Simulation summary

- Th₄HfGe₃ [I4/mcm, #140]: GGA-PBEsol shear modulus 28 GPa, Young's modulus 76 GPa
- W₁₀Ge₂C₉ [P6̄m2, #187]: r2SCAN meta-GGA volume 11.3 Å³ per atom
- CaIrGe [P4/nmm, #129]: r2SCAN meta-GGA volume 20.2 Å³ per atom
- Pb₂Al₆SnSi₆O₂₄ [P3, #143]: r2SCAN meta-GGA net moment 0.00 μB per atom